Computed values

## monoclinic ordered Al0.5In1.5S2Se [Cm]
GGA-PBEsol results
m_e*: 0.26 m_0